First-principles data

clean Cu(110) surface, surface Cu atom (bonded to 7 Cu, and to O of the adsorbate; level with the adsorbate-free surface's top heavy atom; one of 3 alike) beside the adsorbed product of the step MoO2Cl2 → MoO2Cl* + Cl*, surface concentration Γ = 0.93 nm⁻² by r²SCAN on r²SCAN+rVV10 geometries (remark: not fully relaxed in its magnetic state; the product may have lower forms) → initial-state Bader charge of Cu (no core hole) 0.19 e, Bader atomic charge q(Cu) in the core-hole final state, hole charge counted 0.66 e, difference between the highest and lowest initial-state Cu 2p3/2 shifts of like atoms 0.19 eV
titanium monosilicide (Pnma, #62), copper interstitial (Cu_{i}) by r2SCAN → Bader charge on Cu -0.87 e, μ(Cu) 0 μB, defect relaxation volume 14.8 Å³, shortest Cu-Ti interatomic distance 2.30 angstrom, shortest Cu-Si interatomic distance 2.32 angstrom
red copper oxide (Pn-3m, #224), complex of sodium incorporated on the copper sublattice and zinc incorporated on the copper sublattice (Na_{Cu}–Zn_{Cu}), charge state -1 by r2SCAN → ⟨q_Bader⟩ over 2 Cu atoms at 3.2 Å from the defect centre 0.51 e, ⟨q_Bader⟩ over 2 Cu atoms at 3.5 Å from the defect centre 0.52 e, atoms-in-molecules (AIM) charge of one copper atom 3.9 Å from the defect's center 0.51 e, atoms-in-molecules (AIM) charge of one oxygen atom 4.3 Å from the defect's center -1.09 e, atoms-in-molecules (AIM) charge of one oxygen atom 4.4 Å from the defect's center -1.09 e